First-principles data

| Formula | Space group | Case | Functional | Result |
|---|---|---|---|---|
| rhombohedral HgZn2S3 | R3m | (11-20) facet, 3.9 Å slab | HSEsol | theoretical min. direct gap 3.262 eV |
| orthorhombic FePd5Cu6 | Immm | (001) facet, 11.5 Å slab | GAM | work function φ 4.7 eV |
| cubic RuCu3Al8 | Pm-3m | - | r2SCAN+rVV10 | density of electronic states g(E) within roughly 0.4 eV on either side of the Fermi level 0.366 states/eV per atom |
| PbSnO3 | R-3 | Sb substituting for Sn, 1 in 8 | MACE-MPA-0 (machine-learned potential) | energy of substitution 0.2 eV |